The P-B pair (P_Si–B_Si) in alpha-quartz silica (charge -1, spin 1/2, about C1 symmetry, nucleus: O with 1 P at 1.61 Å and 1 Si at 1.62 Å, 1.61 Å from the atom with the most spin, the lower in isotropic coupling's size of 2 such) was studied in hybrid DFT (HSE06) (remark: this charge is never the stable one), where its ¹⁷O Fermi contact term equals -19.9 MHz, its axial component of the ¹⁷O hyperfine tensor, (A∥ − A_iso)/2 equals -3.31 MHz, its ¹⁷O C_Q equals -7.82 MHz, its quadrupole asymmetry parameter equals 0.33, its Voronoi spin population of the atom equals 0.021 electrons and its l = 0 projected spin population in the atom's PAW sphere equals 0.002 electrons.